DFT results

formula; space group; case; lab value; functional; remark; result
B11 TiAg; P4/nmm; +0.75% uniaxial strain along [100]; -; PBEsol; -; softest optical mode frequency at q = 0 (negative if unstable) 98.26 cm-1
CdKSb; P4/nmm; -3% biaxial strain in the (001) plane, other dimensions held; -; LDA; doubtful: the k-mesh, or the interpolation on it, may be too coarse; softest optical mode frequency at q = 0 (negative if unstable) 29.44 cm-1
SnSSe; -; sheet; -; LDA; -; softest optical mode frequency at q = 0 (negative if unstable) 136.7 cm-1
D03-ordered triiron aluminide; -; -; -; SevenNet-0 (machine-learned potential); -; softest optical mode frequency at q = 0 (negative if unstable) 146.9 cm-1
Ca2N2Zn; I4/mmm; -; -; r²SCAN; -; "softest optical mode frequency at q = 0 (negative if unstable) 162.7 cm-1; average high-frequency dielectric constant 5.732; orientationally averaged refractive index in the long-wavelength limit 2.394"
Al2LuO6Y; P-3m1; -; -; MACE-MPA-0+D3(BJ) (machine-learned potential); -; softest optical mode frequency at q = 0 (negative if unstable) 97.33 cm-1
S2Se6VW3; Pm; -; -; GFN1-xTB (tight binding); -; softest optical mode frequency at q = 0 (negative if unstable) 19.96 cm-1
In2PAs; P-4m2; at 1 GPa; -; PBEsol; -; softest optical mode frequency at q = 0 (negative if unstable) 53.69 cm-1
hcp iron; P63/mmc; +1.5% biaxial strain in the (0001) plane; -; MEAM (force field); -; softest optical mode frequency at q = 0 (negative if unstable) 133.8 cm-1
MoN2V; P-6m2; -1% biaxial strain in the (0001) plane; -; PBEsol; -; softest optical mode frequency at q = 0 (negative if unstable) 153.5 cm-1
As4Fe3Mg3; P-43m; -; -; PBEsol; not the ground state; softest optical mode frequency at q = 0 (negative if unstable) 81.77 cm-1
anatase TiO2; I41/amd; started as C2/c; electronic permittivity 6.25 (anatase, at 600 nm), refractive index 2.52 (anatase), size of the birefringence 0.0732 (anatase, at 589 nm, 298 K); PBEsol; -; "softest optical mode frequency at q = 0 (negative if unstable) 140.1 cm-1; average high-frequency dielectric constant 6.716; orientationally averaged refractive index in the long-wavelength limit 2.591; birefringence Δn (ne − no) -0.113"